A (0001) slab of corundum-type Ga2O3 (6.7 Å film) was studied in PBEsol, where its surface energy equals 1.02 J m-2.

Within r2SCAN, a (11-20) slab of HfZrNbN3 [P3m1] (6.4 Å film) (remark: doubtful: it includes the strain energy of another functional's geometry) is found to have a surface energy of 2.66 J m-2.

A (1 0 0) slab of PtPdSi2 [Pmn21] (5.3 Å film) was studied in PBEsol, where its surface energy equals 1.65 J m-2.

Within PBE, a (1 0 0) slab of In2GaAsSb2 [Imm2] (8.9 Å film) is found to have a surface energy of 0.35 J m-2.

A (11-20) slab of B8 AlAs (5.6 Å film) was studied in PBEsol, where its surface energy equals 0.94 J m-2.

Within PBEsol, the (100) surface of C49 TiSi2 [Cmcm] (5.3 Å film) is found to have a surface energy of 2.32 J m-2.

A (11-20) slab of hexagonal La2O2S [P-3m1] (8.0 Å film) was studied in PBEsol, where its surface energy equals 0.96 J m-2.

A (1 0 0) slab of Sr2PdO3 [Immm] (5.4 Å film) was studied in PET-MAD-S 1.6 (machine-learned potential), where its surface energy equals 1.66 J m-2.

A (1 0 0) slab of BaSi [Cmcm] (5.0 Å film) was studied in PET-OMat-S (machine-learned potential), where its surface energy equals 0.49 J m-2.

A (1 1 0) slab of MgCd2ZnS2O2 [Amm2] (8.7 Å film) was studied in r2SCAN (remark: doubtful: it includes the strain energy of another functional's geometry), where its surface energy equals 0.77 J m-2.

Within PET-OMAD-S (machine-learned potential), a (11-20) slab of SnSi3C4 [P3m1] (6.4 Å film) is found to have a surface energy of 2.11 J m-2.

A (1 1 0) slab of CuAl [P4/mmm] (10.3 Å film) was studied in PET-OMat-S (machine-learned potential), where its surface energy equals 1.21 J m-2.

The (100) surface of Zn5S2Se3 [I-4m2] (8.0 Å film) was studied in PBE+D4 (remark: doubtful: it includes the strain energy of another functional's geometry), where its surface energy equals 0.56 J m-2.

Within PBE, the (100) surface of CaCu2Si2 [I4/mmm] (4.1 Å film) is found to have a surface energy of 1.15 J m-2.

Within PW91, a (1 1 0) slab of IrRhZnGe [F-43m] (4.3 Å film) (remark: doubtful: it includes the strain energy of another functional's geometry) is found to have a surface energy of 1.27 J m-2.

Within rigid-ion Morse (force field), a (1 0 0) slab of SnSiO4 [Pmn21] (4.4 Å film) is found to have a surface energy of 2.11 J m-2.

Within PET-OMAD-S (machine-learned potential), a (11-20) slab of HfNbCN [R3m] (6.4 Å film) is found to have a surface energy of 3.09 J m-2.

A (1 1 0) slab of chalcopyrite AgAlSe2 (6.4 Å film) was studied in r2SCAN, where its surface energy equals 0.43 J m-2.

Within LDA, the (10-10) surface of NiAs-type SnCu [P63/mmc] (3.6 Å film) (remark: doubtful: it includes the strain energy of another functional's geometry) is found to have a surface energy of 0.98 J m-2.

A (0 0 1) slab of Ag2PdSn [Pmmn] (10.3 Å film) was studied in PET-OMat-S (machine-learned potential), where its surface energy equals 0.80 J m-2.

A (1 0 0) slab of TaNb3N4 [Imm2] (4.4 Å film) was studied in PBEsol, where its surface energy equals 3.30 J m-2.

Within PBE+D3(BJ), a (0 0 1) slab of β-SbO2 [C2/c] (3.9 Å film) (remark: doubtful: it includes the strain energy of another functional's geometry) is found to have a surface energy of 1.09 J m-2.

Within PBEsol+D3, a (1 0 0) slab of HgMg2SeTe2 [Imm2] (4.5 Å film) (remark: doubtful: it includes the strain energy of another functional's geometry) is found to have a surface energy of 0.44 J m-2.

The (100) surface of TaNbN2 [Imm2] (4.4 Å film) was studied in r2SCAN (remark: doubtful: it includes the strain energy of another functional's geometry), where its surface energy equals 3.37 J m-2.